PBE+D3(BJ) run on GaAl2P2As (space group Cm, monoclinic) (remark: doubtful: it includes the strain energy of another functional's geometry) finished: heat of formation = -0.5 eV atom⁻¹
HSE run on Pb2FeTaO6 (lead iron tantalate) (space group P4/mmm, tetragonal), under biaxial strain of +0.8% in the (001) plane (remark: not the ground state) finished: net magnetization = 0.5 Bohr magnetons per atom
r²SCAN+rVV10 run on CdZnPBr (space group R3m, rhombohedral) finished: N(E) within ~0.2 eV of EF = 0.075 states/eV per atom
PET-OMat-S (machine-learned potential) run on Li6Cl5I (space group Cmmm) finished: heat of formation = -1.8 eV atom⁻¹
GGA-PBE run on MgZnSe2 (space group Pmc2_1, orthorhombic) finished: softest optical mode frequency at q = 0 (negative if unstable) = 49.15 cm^-1
PET-OMat-S (machine-learned potential) run on Sc2CoSiAs4 (space group P-6m2, hexagonal) finished: volume per atom = 24 Å^3/atom
GGA-PBEsol run on TaW2O8 (space group Amm2, orthorhombic), under uniaxial strain of +1.6% in the [010] direction, other dimensions fixed finished: mean nearest-neighbour (NN) spacing = 1.915 Å, shortest O–X distance (X in the first shell) = 1.886 Å, longest O–X distance (X = first-shell neighbor) = 2.125 Å
RPBE run on Fe3Ni2Co3Ga2 (space group P4mm, tetragonal) finished: net magnetization = 1.3 Bohr magnetons per atom
GGA-PBEsol run on ScCd4 (space group I4/m), -3% uniaxial strain along [001], other dimensions held (remark: doubtful) finished: energy difference ΔE with respect to the unstrained lattice = 7.475 meV/atom
r²SCAN run on corundum-type vanadium sesquioxide, FM finished: N(E) within ~0.4 eV of EF = 0.500 states/eV per atom, spin polarization ratio near the Fermi energy = 88.58 %, maximum local spin moment = 1.883 μB; vs experimental value: V2O3 (R-3c): ordered moment = 1.2 μB (for V)
MS2 run on BaSrOS (space group P4/mmm) (remark: doubtful: it includes the strain energy of another functional's geometry) finished: heat of formation = -2.3 eV atom⁻¹
DFT-LDA run on CdZnSe2 (space group Cm, monoclinic) finished: hole eff. mass (directional harmonic avg.) = 0.170 m0
SevenNet-0 (machine-learned potential) run on Sn2GeSiO8 (space group Cmm2) finished: incompressibility = 193 GPa
GFN1-xTB (tight binding) run on SiGe (space group R-3m, rhombohedral), under uniaxial strain of +2% in the [11-20] direction, other dimensions fixed finished: energy difference ΔE with respect to the unstrained lattice = 3.606 meV/atom, stress along the uniaxial loading direction (positive for tension) = 2.467 GPa
DFT-LDA run on InScO3 (space group Cm, monoclinic) finished: volume per atom = 12 Å^3/atom
PET-OMat-S (machine-learned potential) run on ZrNbGe2 (space group Immm, orthorhombic) finished: heat of formation = -0.4 eV atom⁻¹